DFT results

* KAs2 in Fd-3m, #227: MACE-MPA-0 (machine-learned potential) bulk modulus B0 52 GPa